According to ωB97M-V//ωB97X-D3(BJ), the gas-phase silylation MoOCl3 + SiH2Cl2 → MoO(SiHCl2)Cl2 + HCl (remark: not checked against measurements) has an enthalpy of activation at 298 K (doublet pathway, from separated reactants) of 112.9 kJ/mol. At the PW6B95-D3(BJ)//ωB97X-D3(BJ) level, the gas-phase formation of Mo(CH₃CH₂O)Cl₃ and HCl from MoCl₄ and CH₃CH₂OH by protonolysis (remark: the same calculation in ωB97M-V missed its lab check on activation energies; the saddle lies below the separated products) shows a 298 K activation enthalpy for the triplet channel measured from the separated-reactant asymptote of -3.1 kJ/mol. According to PBE0-D3(BJ)//ωB97X-D3(BJ), gas-phase SiH₄ activation by Ir(CH₂CHCH₂)(CO)₂ through oxidative addition to yield IrH(CH₂CHCH₂)(SiH₃)(CO)₂ (remark: the same calculation in ωB97M-V missed its lab check on activation energies) has an enthalpy barrier at 298 K with respect to the free reactants on the singlet potential energy surface of -3.4 kJ/mol. According to r2SCAN-D4//ωB97X-D3(BJ), the gas-phase abstraction Cu(P(CH3)3)(acac) + NH2 → Cu(P(CH2)(CH3)2)(acac) + NH3 (acac: acetylacetonate) (remark: the same calculation in ωB97M-V missed its lab check on activation energies; the saddle lies below the separated products) has an enthalpy of activation at 298 K (doublet pathway, from separated reactants) of -45.3 kJ/mol. According to PW6B95-D3(BJ)//ωB97X-D3(BJ), the bimolecular gas-phase exchange MoO₂Cl₂ + GeH₄ → MoH(O)₂Cl + GeH₃Cl (remark: not checked against measurements) has an enthalpy barrier at 298 K with respect to the free reactants on the singlet potential energy surface of 115.2 kJ/mol. At the PW6B95-D3(BJ)//ωB97X-D3(BJ) level, the gas-phase oxidative addition Pt(CH3)2(CO) + CH3OH → PtH(CH3O)(CH3)2(CO) (remark: the same calculation in ωB97M-V missed its lab check on activation energies) shows an enthalpy barrier at 298 K with respect to the free reactants on the singlet potential energy surface of 111.0 kJ/mol. At the ωB97M-V//ωB97X-D3(BJ) level, the gas-phase ligand exchange Ti(N(CH3)2)4 + SiH(CH3)3 → TiH(N(CH3)2)3 + Si(CH3)3(N(CH3)2) (remark: not checked against measurements; a lower saddle may exist) shows an enthalpy barrier at 298 K with respect to the free reactants on the singlet potential energy surface of 65.5 kJ/mol. At the r2SCAN-D4//ωB97X-D3(BJ) level, the gas-phase ligand exchange SiCl2(CH2CH3)2 + Zn(C2H5)2 → SiCl(CH2CH3)3 + Zn(C2H5)Cl (remark: not checked against measurements) shows an enthalpy barrier at 298 K with respect to the free reactants on the singlet potential energy surface of 105.3 kJ/mol. According to PBE0-D3(BJ)//ωB97X-D3(BJ), the reaction of gaseous Mo(CH2CHCH2)Cp(CO)2 with SiCl₄ to give MoCpCl(CO)2 and SiCl₃CH₂CHCH₂ (remark: not checked against measurements; part of the path wasn't followed, so the barrier may be higher) has an enthalpy barrier at 298 K with respect to the free reactants on the singlet potential energy surface of 159.9 kJ/mol. At the PW6B95-D3(BJ)//ωB97X-D3(BJ) level, the gas-phase reaction Ta((CH₃)₃CN)(N(CH₃)₂)3 + SiH₄ → Ta((CH₃)₃CNH)(N(CH₃)₂)3(SiH₃) (remark: not checked against measurements) shows an enthalpy barrier at 298 K with respect to the free reactants on the singlet potential energy surface of 111.9 kJ/mol. At the PBE0-D3(BJ)//ωB97X-D3(BJ) level, the bimolecular gas-phase exchange HfHF₃ + SiH₄ → HfH₂F₂ + SiH₃F (remark: not checked against measurements; the saddle lies below the separated products) shows an enthalpy barrier at 298 K with respect to the free reactants on the singlet potential energy surface of 91.7 kJ/mol. At the PW6B95-D3(BJ)//ωB97X-D3(BJ) level, the gas-phase protolysis Co(Me-amd)2 + N2H4 → Co(Me-amd)(NH2NH) + HMe-amd (HMe-amd: N,N'-dimethylacetamidine, Me-amd: N,N'-dimethylacetamidinate) (remark: the same calculation in ωB97M-V missed its lab check on activation energies; the saddle lies below the separated products) shows a ΔH‡ for the quartet channel at T = 298 K referenced to the isolated reactants of -21.0 kJ/mol. According to ωB97M-V//ωB97X-D3(BJ), the gas-phase abstraction Co(Me-amd)2 + H → Co(CH3NC(CH2)NCH3)(Me-amd) + H2 (Me-amd: N,N'-dimethylacetamidinate) (remark: this method missed its lab check on activation energies) has an activation enthalpy at 298 K (from separated reactants, quintet path) of 33.8 kJ/mol. According to PW6B95-D3(BJ)//ωB97X-D3(BJ), the gas-phase protolysis WBr5 + HN(CH3)2 → W(N(CH3)2)Br4 + HBr (remark: the same calculation in ωB97M-V missed its lab check on activation energies; strong spin-orbit coupling is left out) has an enthalpy of activation at 298 K (doublet pathway, from separated reactants) of 20.6 kJ/mol. At the CCSD(T)//ωB97X-D3(BJ) level, the isolated-molecule (gas-phase) reaction Al(CH₃CH(CH₃)O)(CH₃)I + HI → Al(CH₃CH(CH₃)O)I2 + CH₄ (remark: the same calculation in ωB97M-V missed its lab check on activation energies; its basis overbinds saddles with such heavy atoms, so the barrier is probably too low) shows an enthalpy barrier at 298 K with respect to the free reactants on the singlet potential energy surface of 29.5 kJ/mol. At the PBE0-D3(BJ)//ωB97X-D3(BJ) level, the oxidative addition reaction Ir(Me-amd)(CO)₂(g) + SiH₂Cl₂(g) → IrH(Me-amd)(SiHCl₂)(CO)₂(g) (Me-amd: N,N'-dimethylacetamidinate) (remark: the same calculation in ωB97M-V missed its lab check on activation energies) shows an enthalpy barrier at 298 K with respect to the free reactants on the singlet potential energy surface of 16.6 kJ/mol. At the r2SCAN-D4//ωB97X-D3(BJ) level, the gas-phase protolysis Sc(acac)3 + HCl → Sc(acac)2Cl + Hacac (Hacac: acetylacetone (enol), acac: acetylacetonate) (remark: the same calculation in ωB97M-V missed its lab check on activation energies; the saddle lies below the separated products) shows an enthalpy barrier at 298 K with respect to the free reactants on the singlet potential energy surface of -9.0 kJ/mol. According to ωB97M-V//ωB97X-D3(BJ), the gas-phase formation of Mo(CH₃S)F₅ and HF from MoF₆ and CH₃SH by protonolysis (remark: this method missed its lab check on activation energies) has an enthalpy barrier at 298 K with respect to the free reactants on the singlet potential energy surface of 63.3 kJ/mol. At the rev-vdW-DF2//PBE0-D3(BJ) level, the gas-phase reaction CF2C(OH)CHC(CF3)OH → CF2CCHC(CF3)O + H2O (remark: the same calculation in ωB97M-V missed its lab check on main-group barriers) shows an enthalpy of activation at 298 K for a single step of 153.0 kJ/mol. According to PBE0-D3(BJ)//ωB97X-D3(BJ), the gas-phase reaction of MoOCl₃ with HN(CH₃)₂ giving MoO(N(CH₃)₂)Cl₂ and HCl (remark: the same calculation in ωB97M-V missed its lab check on activation energies) has an enthalpy of activation at 298 K (doublet pathway, from separated reactants) of 6.3 kJ/mol. According to ωB97M-V//ωB97X-D3(BJ), the gas-phase formation of RhCl₂F₄ and HF from RhClF₅ and HCl by protonolysis (remark: this method missed its lab check on activation energies) has a ΔH‡ for the quartet channel at T = 298 K referenced to the isolated reactants of -36.7 kJ/mol. At the CCSD(T)//ωB97X-D3(BJ) level, the gas-phase protolysis SiBr4 + CH3SH → SiBr3SCH3 + HBr (remark: the same calculation in ωB97M-V missed its lab check on activation energies; part of the path wasn't followed, so the barrier may be higher; its basis overbinds saddles with such heavy atoms, so the barrier is probably too low) shows an enthalpy barrier at 298 K with respect to the free reactants on the singlet potential energy surface of 116.8 kJ/mol. At the r2SCAN-D4//ωB97X-D3(BJ) level, the gas-phase ligand exchange CrO2Cl2 + SiH3N(CH3)2 → CrO2(N(CH3)2)Cl + SiH3Cl (remark: not checked against measurements) shows an enthalpy barrier at 298 K with respect to the free reactants on the singlet potential energy surface of 24.0 kJ/mol. At the r2SCAN-D4//ωB97X-D3(BJ) level, the gas-phase reaction Al(CH₃CH(CH₃)O)(CH₃)₂ + PH₃ → Al(CH₃)₂(PH₂) + CH₃CH(CH₃)OH (remark: the same calculation in ωB97M-V missed its lab check on activation energies; the saddle lies below the separated products) shows an enthalpy barrier at 298 K with respect to the free reactants on the singlet potential energy surface of 50.6 kJ/mol.